When KBa2Mn2As3 (Cmcm, No. 63) is calculated with r2SCAN, the net magnetization is 0.00 μB/atom.